According to r2SCAN+U+rVV10, TlFe2Br8 in C2/m has a heat of formation of -0.61 eV atom⁻¹. According to r2SCAN+U, Na4V2(PO4)3 in #9 has a heat of formation of -2.53 eV atom⁻¹. At the r2SCAN+U level, Tl2HgNpCl8 in #10 shows a heat of formation of -1.47 eV atom⁻¹. According to r2SCAN, FeNi6Au in P4/mmm has a heat of formation of -0.01 eV atom⁻¹. According to r2SCAN+rVV10, La6BiSb3As2 in #12 has a heat of formation of -1.56 eV atom⁻¹. According to r2SCAN+rVV10, Sn6Te3Se2S in C2/m has a heat of formation of -0.35 eV atom⁻¹. At the r2SCAN level, Cs2Au2Hg in #15 shows a heat of formation of -0.32 eV atom⁻¹. According to r2SCAN, EuZr(AsO4)2 in #12 has a heat of formation of -2.34 eV atom⁻¹.